First-principles data

compound; space group; system; method; remark; result
Sr5Bi3; P63/mcm, hexagonal; neutral strontium vacancy, Wyckoff 4d, x = 1/3, y = 2/3, z = 0, strontium-rich growth; r²SCAN+rVV10; -; "energy of formation with atoms fixed at their unrelaxed positions 2.61 eV; change in total magnetization -1.8 μ_B"
SiSeS; P21/c, monoclinic; iron at the silicon position, in the growth regime where the defect forms most readily; r²SCAN+rVV10 with HSE06 band edges; -; "charge-state +2 formation energy (EF at the VB maximum) 1.61 eV; charge-state +1 formation energy (EF at the VB maximum) 1.01 eV; charge-state 0 formation energy (EF at the VB maximum) 1.39 eV; charge-state -1 formation energy (EF at the VB maximum) 2.65 eV; charge-state -2 formation energy (EF at the VB maximum) 5.80 eV; charge-state -3 formation energy (EF at the VB maximum) 9.96 eV"
gallium(III) fluoride (GaF3); R-3c, rhombohedral; (11-20) surface plane, terminated by a half-occupied layer of F over a half-occupied layer of F and F; r2SCAN meta-GGA; -; E_surf 0.86 J/m^2
MgZnSe2 (100); Pmc21, orthorhombic; terminated by ZnSe over MgSe, from the bulk band edges; r²SCAN+rVV10; -; electron affinity 4.01 eV
C6H8Cl2CuN2 (100); C2/m, monoclinic; terminated by H2Cl over 2 H, from the bulk band edges; HSE06 hybrid DFT; -; electron affinity 3.97 eV
tellurium (Te); R-3, rhombohedral; substitutional nitrogen; DD-RSH-CAM; -; "acceptor level (0/−) above Ev 0.00 eV; acceptor level (0/−) below Ec 0.70 eV"
Li3NbO4; I-43m; (100) surface, ending in Li3O3 over NbO; r2SCAN meta-GGA; -; outward displacement of the outermost O atoms relative to the slab centre 0.06 Å
C18H20N4NiO6 (1-10); P-1, triclinic; terminated by H (out of H2O) over H, a half-occupied layer of C, C, H (out of CH), C, H, C (out of CH), H, a half-occupied layer of C, CO, H, HO (out of H2O) and N, from the bulk band edges; HSE06 hybrid DFT; -; electron affinity 1.31 eV
ZnBeTe2; Pmn21, orthorhombic; beryllium vacancy, in the growth regime where the defect forms most readily; r²SCAN+rVV10 with HSE06 band edges; further charges may be stable; defect formation enthalpy with the Fermi energy at midgap -0.04 eV
zinc orthosilicate (Zn2SiO4); I-42d, tetragonal; (110) surface plane, terminated by O over O and Zn, from the bulk band edges; r2SCAN meta-GGA; -; electron affinity 5.30 eV
BeSnP2; I-42d, tetragonal; carbon at the phosphorus position, in the growth regime where the defect forms most readily; r²SCAN with HSE06 band edges; -; "charge-state 0 formation energy (EF at the VB maximum) 3.02 eV; charge-state -1 formation energy (EF at the VB maximum) 3.07 eV"
MgGeTeO6; P-31c, trigonal; neutral oxygen vacancy, O-rich; r2SCAN meta-GGA; -; "energy of formation with atoms fixed at their unrelaxed positions 4.32 eV; change in total magnetization 0.0 μ_B"
Mg2HgCdS4; I-42m, tetragonal; iron at the magnesium position; HSE06 hybrid DFT; -; "donor level (+/0) above Ev 0.97 eV; donor level (+/0) below Ec 1.62 eV"
silver subfluoride (Ag2F); -; neutral fluorine vacancy, F-rich; r2SCAN meta-GGA; -; defect formation enthalpy ΔHf 3.22 eV
KScO2 (10-11); R-3m, rhombohedral; terminated by a half-occupied layer of K over O, from the bulk band edges; r2SCAN meta-GGA; -; electron affinity -0.99 eV
open-framework elemental silicon (Si24); -; neutral lattice vacancy, 8f (0, 0.03, 0.09), under silicon-rich growth conditions; r2SCAN meta-GGA; -; change in total magnetization 0.0 μ_B